Cl2 Cs1 Tl1 in Fm-3m | DD-r²SCANH with spin-orbit coupling | DD-r²SCANH Eg(min. direct) − Eg(fundamental) 0.31 eV
Cd1 Mg1 O6 Sn2 in R3 | a calculation of effective masses (r²SCAN on HSE06's structure, without spin-orbit coupling) | mh* along the lightest direction 2.78 m_e | largest principal effective mass of holes 3.30 m_e | energy separation to the next band at the valence band maximum 0.21 eV | smallest splitting between the lowest and next conduction bands near the conduction band minimum 3.67 eV | smallest energy separation to the next band among states near the valence band maximum 0.00 eV
As1 Sb1 Sr1 Zn1 in P4/nmm | DFT (r2SCAN) | crystal density 5.74 g/cm³ | ΔE vs. competing phases 37 meV atom⁻¹ | cohesive energy Ec 2.95 eV/atom | N(EF) 0.10 per eV per atom
As4 Ca1 Li4 Sr3 in P6₃mc | hybrid DFT (HSE06) | calculated Eg^dir 1.71 eV